First-principles data

Compound  Symmetry  System  Method  Remark  Result
PdSi₃P₄  #121  neutral V(P) defect, supercell size: 32 atoms  DFT (LDA)  doubtful  net spin magnetic moment per cell 0.000 μ_B; largest local magnetic moment (spin contribution) 0.000 μ_B
La₂NiGa₁₀  #139  neutral V(Ga) defect (site 3 of 4), supercell size: 26 atoms  DFT-PBEsol  -  DOS within ~0.4 eV of EF 0.327 states/eV per atom
(0001)-oriented Fe₂Ni₇ surface  #162  12.0 Å thick  optB88-vdW  -  DOS within ~0.2 eV of EF 1.069 states/eV per atom; spin polarization near the Fermi level -70.72 %; largest local magnetic moment (spin contribution) 2.627 μ_B
Ni₄Cu₄AlIn₅  #38  -  DFT-PBEsol  -  average volume per atom 14 A^3/atom
(110)-oriented PdAl₄Si surface  #141  8.4 Å thick  hybrid DFT (HSE06)  -  DOS within ~0.2 eV of EF 0.291 states/eV per atom
TiVGe  P4/nmm  (101) surface, 9.5 Å film  DFT-PBEsol  -  work function Φ 3.2 eV
Zn₂AlInN₂O₂  #7  -  mBEEF  doubtful: it includes the strain energy of another functional's geometry  E_mix (ref. ZnAlNO and ZnInNO, both Pca21) 33.91 meV/atom
(11-20)-oriented Np₂NSb surface  #166  6.7 Å thick  PBEsol+SOC  -  DOS within ~0.2 eV of EF 2.583 states/eV per atom; largest local magnetic moment (spin contribution) 3.408 μ_B; maximum absolute m_orb over all atomic sites 2.769 μ_B